Formula; Case; Method; Remark; Result
(2×1)-reconstructed Si(100) surface with each dimer atom capped by one H; "C atom (in C6H15O3Si; bonded to 3 H and C; one of 3 alike) of the adsorbed product of the step Si-H* + Si(OEt)4 → Si-Si(OEt)3* + EtOH, coverage 0.85 per nm²"; PBEsol ΔSCF on r2SCAN+rVV10 geometries; "its lab check passed, but had no case like this; the product may have lower forms"; C 1s XPS binding energy referred to the vacuum level of the surface before adsorption and calibrated to a single measured peak 289.79 eV
hydroxylated anatase TiO2(001) surface (4.7 terminal OH/nm²); "C atom (in C11H24HfN3; bonded to H, 2 C and Hf; one of 5 alike) of reacted HfCp(NMe2)3 (turned into C11H24HfN3 (with H from the slab, on O)), coverage 0.78 per nm²"; r2SCAN ΔSCF on r2SCAN+rVV10 geometries; "its lab check passed, but had no case like this; the real surface's full reconstruction is left out; other products may be lower"; C 1s XPS binding energy referred to the vacuum level of the surface before adsorption and calibrated to a single measured peak 289.77 eV
bare (110) face of RuAl; "C atom (bonded to H and 2 C, and to Ru of the surface; one of 4 alike) of intact adsorbed aniline, coverage 1.00 per nm²"; RPBE ΔSCF on r2SCAN+rVV10 geometries; its lab check passed, but had no case like this; C 1s core-electron binding energy (CEBE) from EF on a scale anchored to one measured line 284.27 eV
pristine W(110); "C atom (in CH3; bonded to 3 H, and to 3 W of the surface) of reacted AlMe2(OiPr) (split into C4H10AlO (on W) and CH3 (on W)), coverage 0.88 per nm²"; r2SCAN ΔSCF on r2SCAN+rVV10 geometries; "its lab check passed, but had no case like this; other products may be lower"; C 1s core-electron binding energy (CEBE) from EF on a scale anchored to one measured line 284.40 eV
gaseous triisopropylaluminium (Al(iPr)3); "C atom (bonded to H, 2 C and Al; one of 3 alike), isolated molecule"; r2SCAN ΔSCF on r2SCAN+rVV10 geometries; its lab check passed, but lacked some of these elements; "carbon 1s ionisation energy referred to the vacuum level and calibrated against one measured line 289.31 eV; XPS chemical shift of C 1s vs. C bonded to 4 H in CH4(g) -1.53 eV; initial-state contribution to the C 1s core-level shift relative to C bonded to 4 H in gas-phase CH4 -0.08 eV; C 1s final-state shift (screening part only) vs. C bonded to 4 H in CH4(g) -1.45 eV"
gaseous diethyltellurium (TeEt2); "C atom (bonded to 3 H and C; one of 2 alike), isolated molecule"; PBEsol ΔSCF on r2SCAN+rVV10 geometries; its lab check passed, but lacked some of these elements; "carbon 1s ionisation energy referred to the vacuum level and calibrated against one measured line 290.65 eV; XPS chemical shift of C 1s vs. C bonded to 4 H in CH4(g) -0.19 eV"
clean cubic TaN(100) in a distorted geometry; "C atom (bonded to H and 2 C, and to Ta of the surface; C-C 1.49 Å, C-surface Ta 2.32 Å) of intact adsorbed pyridine, coverage 0.65 per nm²"; PBEsol ΔSCF on r2SCAN+rVV10 geometries; "its lab check passed, but had no case like this; the thin slab distorts; the surface is metastable, as it has a lower form; the slab is probably too thin, so it may be 0.4 eV off"; C 1s core-electron binding energy (CEBE) from EF on a scale anchored to one measured line 284.34 eV
pristine Rh(111); C atom (bonded to 3 H and O) of intact adsorbed SiMe3(OMe), coverage 1.01 per nm²; r2SCAN ΔSCF on r2SCAN+rVV10 geometries; its lab check passed, but had no case like this; C 1s core-electron binding energy (CEBE) from EF on a scale anchored to one measured line 285.98 eV
pristine Cu(111); "C atom (in C6H6N; bonded to N and 2 C) of the adsorbed product of the step aniline → NHPh* + H* (aniline dissociates at a bond to H), coverage 1.14 per nm²"; RPBE ΔSCF on r2SCAN+rVV10 geometries; "its lab check passed, but had no case like this; the product may have lower forms"; C 1s core-electron binding energy (CEBE) from EF on a scale anchored to one measured line 285.29 eV
Ru(0001), with a full layer of H in fcc hollows; "C atom (in C6H19N2Si, which has no bond to the surface; bonded to 3 H and Si; C-Si 1.87 Å) of reacted SiMe2(NMe2)2 (turned into C6H19N2Si (with H from the slab, with no bond to the surface)), coverage 0.99 per nm²"; r2SCAN ΔSCF on r2SCAN+rVV10 geometries; "its lab check passed, but had no case like this; other products may be lower; a charge-transfer final state, so the main line may lie higher"; C 1s core-electron binding energy (CEBE) from EF on a scale anchored to one measured line 286.32 eV
(0001) face of SiC (4H polytype) bearing one OH per uppermost Si atom; "C atom (in C5H9N2, which has no bond to the surface; bonded to 3 H and N; one of 2 alike) of reacted 1,3-dimethylimidazol-2-ylidene (turned into C5H9N2 (with H from the slab, with no bond to the surface)), coverage 1.02 per nm²"; PBEsol ΔSCF on r2SCAN+rVV10 geometries; "an idealized termination; other products may be lower"; "C 1s XPS binding energy referred to the vacuum level of the surface before adsorption and calibrated to a single measured peak 292.21 eV; XPS chemical shift of C 1s from the substrate component 4.34 eV"
clean (001) face of TiSi2 in the C54 structure; "C atom (bonded to 2 H and C, and to Si and Ti of the surface; one of 2 alike) of intact adsorbed C2H4, coverage 0.64 per nm²"; RPBE ΔSCF on r2SCAN+rVV10 geometries; "its lab check passed, but had no case like this; the thin slab distorts; the surface is metastable, as it has a lower form"; C 1s core-electron binding energy (CEBE) from EF on a scale anchored to one measured line 284.44 eV
amorphous Al2O3 with 7.2 OH per nm²; "C atom (bonded to 3 H and N; one of 4 alike) of intact adsorbed SiMe2(NMe2)2, coverage 0.90 per nm²"; r2SCAN ΔSCF on r2SCAN+rVV10 geometries; "its lab check passed, but had no case like this; one small patch, and a learned potential made the glass; the surface is metastable, as it has a lower form"; C 1s XPS binding energy referred to the vacuum level of the surface before adsorption and calibrated to a single measured peak 291.23 eV
a-SiO2 (4.1 OH/nm²); "C atom (in a molecule with no bond to the surface; bonded to 3 H and C; 0.7 Å below the adsorbate-free surface's top heavy atom; one of 2 alike) of intact adsorbed (3-aminopropyl)triethoxysilane, coverage 0.69 per nm²"; HSE06 ΔSCF on r2SCAN+rVV10 geometries; "its lab check passed, but had no case like this; one small patch, and a learned potential made the glass; the surface is metastable, as it has a lower form"; C 1s XPS binding energy referred to the vacuum level of the surface before adsorption and calibrated to a single measured peak 290.21 eV
β-Si3N4(0001) with 6.0 NH2 and 6.0 NH per nm²; "C atom (in C4H8O; bonded to H, O and C, and to N of the surface) of reacted butanal (turned into C4H10NO (with NH2 from the slab, on Si)), coverage 0.67 per nm²"; r2SCAN ΔSCF on r2SCAN+rVV10 geometries; "its lab check passed, but had no case like this; other products may be lower"; C 1s XPS binding energy referred to the vacuum level of the surface before adsorption and calibrated to a single measured peak 291.46 eV
hydroxylated cubic bixbyite Y2O3(111) (3.1 bridging OH/nm²); "C atom (in C6H6N; bonded to H and 2 C, and to Y of the surface; one of 2 alike) of the adsorbed product of the step OH* + aniline → NHPh* + H2O, coverage 0.52 per nm²"; HSE06 ΔSCF on r2SCAN+rVV10 geometries; "its lab check passed, but had no case like this; the product may have lower forms"; C 1s XPS binding energy referred to the vacuum level of the surface before adsorption and calibrated to a single measured peak 288.37 eV
a-HfO2 (6.7 OH/nm²); C atom (bonded to 2 C and S) of intact adsorbed PhSH, coverage 0.84 per nm²; HSE06 ΔSCF on r2SCAN+rVV10 geometries; "its lab check passed, but had no case like this; one small patch, and a learned potential made the glass"; C 1s XPS binding energy referred to the vacuum level of the surface before adsorption and calibrated to a single measured peak 290.58 eV
Mo(110)-(2×1) with 0.5 ML of O in threefold hollow sites; "C atom (bonded to 3 H and C; 2.9 Å above the adsorbate-free surface's top heavy atom) of intact adsorbed AlEt3, coverage 0.89 per nm²"; RPBE ΔSCF on r2SCAN+rVV10 geometries; "its lab check passed, but had no case like this; at best metastable, as a reacted form is lower"; C 1s core-electron binding energy (CEBE) from EF on a scale anchored to one measured line 284.31 eV
bare AlN(10-10); "C atom (in C2H6Al; bonded to 3 H and Al, and to Al of the surface) of reacted AlMe3 (split into C2H6Al (on Al and N) and CH3 (on Al)), coverage 1.08 per nm²"; r2SCAN ΔSCF on r2SCAN+rVV10 geometries; "its lab check passed, but had no case like this; other products may be lower"; C 1s XPS binding energy referred to the vacuum level of the surface before adsorption and calibrated to a single measured peak 288.97 eV
pristine Ta(110); "C atom (in CH3O; bonded to 3 H and O) of reacted MeOH (split into CH3O (on Ta) and H (on Ta)), coverage 0.81 per nm²"; PBEsol ΔSCF on r2SCAN+rVV10 geometries; other products may be lower; C 1s core-electron binding energy (CEBE) from EF on a scale anchored to one measured line 286.22 eV
(2×2) phase of fcc-site O on Ir(111) at 1/4 ML coverage; "C atom (in C4F5; bonded to F and 2 C, and to Ir of the surface; one of 2 alike) of reacted hexafluorobutadiene (split into F (on Ir) and C4F5 (on Ir and O)), coverage 0.98 per nm²"; r2SCAN ΔSCF on r2SCAN+rVV10 geometries; "its lab check passed, but had no case like this; other products may be lower"; C 1s core-electron binding energy (CEBE) from EF on a scale anchored to one measured line 285.57 eV
gaseous (di-sec-butylamino)silane (SiH3(NsBu2)); "C atom (bonded to 3 H and C; C-C 1.53 Å; one of 2 alike), isolated molecule"; HSE06 ΔSCF on r2SCAN+rVV10 geometries; -; "carbon 1s ionisation energy referred to the vacuum level and calibrated against one measured line 290.12 eV; XPS chemical shift of C 1s vs. C bonded to 4 H in CH4(g) -0.72 eV"
gaseous trimethoxoaluminium (Al(OMe)3); "C atom (bonded to 3 H and O; one of 3 alike), isolated molecule"; HSE06 ΔSCF on r2SCAN+rVV10 geometries; its lab check passed, but lacked some of these elements; "carbon 1s ionisation energy referred to the vacuum level and calibrated against one measured line 292.21 eV; XPS chemical shift of C 1s vs. C bonded to 4 H in CH4(g) 1.37 eV"
bare (110) face of NiAl; "C atom (bonded to H and 2 C; one of 4 alike) of intact adsorbed MgCp2, coverage 1.08 per nm²"; PBEsol ΔSCF on r2SCAN+rVV10 geometries; "its lab check passed, but had no case like this; partly dissociated, with a bond stretched by over 18%"; C 1s core-electron binding energy (CEBE) from EF on a scale anchored to one measured line 283.99 eV
pristine Co(0001); "C atom (in C6H6N; bonded to H and 2 C, and to 2 Co of the surface) of the adsorbed product of the step aniline → NHPh* + H* (aniline dissociates at a bond to H), coverage 1.19 per nm²"; PBEsol ΔSCF on r2SCAN+rVV10 geometries; "its lab check passed, but had no case like this; the product may have lower forms"; C 1s core-electron binding energy (CEBE) from EF on a scale anchored to one measured line 284.73 eV
gaseous 4-methylamino-3-penten-2-one (Hacnac); C atom (bonded to 3 H and N), isolated molecule; RPBE ΔSCF on r2SCAN+rVV10 geometries; -; "carbon 1s ionisation energy referred to the vacuum level and calibrated against one measured line 291.87 eV; XPS chemical shift of C 1s vs. C bonded to 4 H in CH4(g) 1.03 eV"
Si0.5Ge0.5(100)(2×1) surface with one hydrogen atom bonded to each end of every dimer; "C atom (in C4F6; bonded to 2 F and C, and to Si of the surface) of reacted hexafluorobutadiene (inserted into a surface Ge-Si bond), coverage 0.82 per nm²"; HSE06 ΔSCF on r2SCAN+rVV10 geometries; "its lab check passed, but had no case like this; one random arrangement of the alloy; other products may be lower"; C 1s XPS binding energy referred to the vacuum level of the surface before adsorption and calibrated to a single measured peak 293.81 eV
bare Al(111); C atom (bonded to 3 H and C) of intact adsorbed EtOH, coverage 0.91 per nm²; RPBE ΔSCF on r2SCAN+rVV10 geometries; "its lab check passed, but had no case like this; the hole is probably overscreened in this small cell"; C 1s core-electron binding energy (CEBE) from EF on a scale anchored to one measured line 286.01 eV
bare NiSi(010), in the setting Pnma, whose b is the shortest axis; "C atom (bonded to H and 2 C, and to Si of the surface; one of 2 alike) of intact adsorbed NiCp2, coverage 0.89 per nm²"; PBEsol ΔSCF on r2SCAN+rVV10 geometries; "its lab check passed, but had no case like this; the thin slab distorts; the surface is metastable, as it has a lower form; partly dissociated, with a bond stretched by over 18%"; C 1s core-electron binding energy (CEBE) from EF on a scale anchored to one measured line 284.07 eV
bare hexagonal La2O3(0001); "C atom (in C3H9Si; bonded to 3 H and Si; one of 2 alike) of the adsorbed product of the step SiMe3(NMe2) → SiMe3* + NMe2*, coverage 0.83 per nm²"; HSE06 ΔSCF on r2SCAN+rVV10 geometries; "its lab check passed, but had no case like this; the product may have lower forms; a little less sure, as it converged slowly"; C 1s XPS binding energy referred to the vacuum level of the surface before adsorption and calibrated to a single measured peak 288.95 eV
gaseous butylphosphonic acid (BuPO3H2); "C atom (bonded to 2 H and 2 C; C-C 1.52 to 1.53 Å), isolated molecule"; r2SCAN ΔSCF on r2SCAN+rVV10 geometries; -; "carbon 1s ionisation energy referred to the vacuum level and calibrated against one measured line 290.77 eV; XPS chemical shift of C 1s vs. C bonded to 4 H in CH4(g) -0.07 eV; initial-state contribution to the C 1s core-level shift relative to C bonded to 4 H in gas-phase CH4 0.82 eV; C 1s final-state shift (screening part only) vs. C bonded to 4 H in CH4(g) -0.89 eV"
gaseous tris(acetylacetonato)iridium (Ir(acac)3); "C atom (bonded to O and 2 C; one of 6 alike), isolated molecule"; r2SCAN ΔSCF on r2SCAN+rVV10 geometries; its lab check passed, but lacked some of these elements; "carbon 1s ionisation energy referred to the vacuum level and calibrated against one measured line 291.52 eV; XPS chemical shift of C 1s vs. C bonded to 4 H in CH4(g) 0.68 eV; initial-state contribution to the C 1s core-level shift relative to C bonded to 4 H in gas-phase CH4 2.65 eV; C 1s final-state shift (screening part only) vs. C bonded to 4 H in CH4(g) -1.97 eV"